Q: What does r2SCAN+U and HSE06 give for Y2ZnMnO6 (space group P21/c)?
A: The static dielectric constant is 19.2.

Q: What does r2SCAN and r2SCAN+rVV10 give for ordered GeSe0.5S0.5 (space group R3m, #160)?
A: The static dielectric constant is 11.5.

Task: estimate the r2SCAN+U and HSE06 result for CoNb2O6 (space group Pbcn, #60).
Answer: static dielectric constant 23.9
Measurements on it find a static permittivity of 22 (ceramic, at 6.7 GHz).

Q: What does DFT (r2SCAN) give for Ti2Ni2InBi (space group I-42d)?
A: The static dielectric constant is 31.3.